Calculated properties

crystal, symmetry, system, method, E_vac − E_CBM [eV]
Na5HCl4(11-20), R-3m, 7.8 Å slab, DFT-PBEsol, 1.75
H2InPO5(100), P-1, 10.4 Å slab, WC, 4.97
B5As3Sb2(100), C2, 7.8 Å slab, DFT-r2SCAN, 4.92
In3GaN2As2(010), Cm, 7.7 Å slab, EV93, 3.79
Mo2RuTe4(001), P-1, 14.1 Å slab, LAK, 4.58
Sn3Se4(001), C2/m, 6.2 Å slab, DFT-PBEsol, 4.09
Ag2HgSiS3Se(010), Cm, 11.8 Å slab, DFT-r2SCAN, 4.87
Hf3Ti2S4Se6, -, free-standing 2D crystal, DFT-HSE06, 5.17